Calculated properties

The (11-20) surface of Sn2SiGe3 (P3m1) (4.2 Å film, hydrogen-capped) was studied in MACE-MPA-0 (machine-learned potential), where its surface energy γ relative to the bulk crystal and gas-phase H₂ equals 0.225 J/m².
The (111) surface of C (Fd-3m) (22.6 Å film, hydrogen-capped) was studied in PBE+D3(BJ) (remark: doubtful: it includes the strain energy of another functional's geometry), where its surface energy γ relative to the bulk crystal and gas-phase H₂ equals -0.698 J/m².
Within PBE, SiGe₃(112̄0) (P3m1, trigonal) (4.0 Å film, hydrogen-capped) is found to have a surface energy γ relative to the bulk crystal and gas-phase H₂ of 0.272 J/m².
wurtzite SiC(101̄0) (5.3 Å film, hydrogen-capped) was studied in PET-OMat-S (machine-learned potential), where its surface energy γ relative to the bulk crystal and gas-phase H₂ equals -0.158 J/m².
Within r2SCAN, the (11-20) surface of wurtzite SiGe (P63mc) (5.9 Å film, hydrogen-capped) (remark: doubtful: it includes the strain energy of another functional's geometry) is found to have a surface energy γ relative to the bulk crystal and gas-phase H₂ of 0.241 J/m².
Within SCAN, diamond-cubic Ge(110) (6.0 Å film, hydrogen-capped) (remark: doubtful: it includes the strain energy of another functional's geometry) is found to have a surface energy γ relative to the bulk crystal and gas-phase H₂ of 0.380 J/m².
Within PBE, SnSiGe₂(112̄0) (R3m, rhombohedral) (6.2 Å film, hydrogen-capped) (remark: doubtful: it includes the strain energy of another functional's geometry) is found to have a surface energy γ relative to the bulk crystal and gas-phase H₂ of 0.141 J/m².
SnSi₂Ge₃(112̄0) (P3m1, trigonal) (4.1 Å film, hydrogen-capped) was studied in revPBE (remark: doubtful: it includes the strain energy of another functional's geometry), where its surface energy γ relative to the bulk crystal and gas-phase H₂ equals 0.123 J/m².
Within revTPSS, diamond cubic Si(110) (Fd3̄m, cubic) (3.8 Å film, hydrogen-capped) (remark: doubtful: it includes the strain energy of another functional's geometry) is found to have a surface energy γ relative to the bulk crystal and gas-phase H₂ of 0.078 J/m².
The (001) face of gray tin (Sn) (11.6 Å film, hydrogen-capped) was studied in SevenNet-0 (machine-learned potential), where its surface energy γ relative to the bulk crystal and gas-phase H₂ equals 0.691 J/m².
Within RPBE, zinc blende SnGe(110) (8.8 Å film, hydrogen-capped) (remark: doubtful: it includes the strain energy of another functional's geometry) is found to have a surface energy γ relative to the bulk crystal and gas-phase H₂ of 0.314 J/m².
Within PET-OMAD-S (machine-learned potential), GeSi₃(110) (Pmn2₁, orthorhombic) (10.4 Å film, hydrogen-capped) is found to have a surface energy γ relative to the bulk crystal and gas-phase H₂ of 0.254 J/m².
Within PBEsol, Ge₂Si(100) (Imma, orthorhombic) (4.0 Å film, hydrogen-capped) is found to have a surface energy γ relative to the bulk crystal and gas-phase H₂ of 0.284 J/m².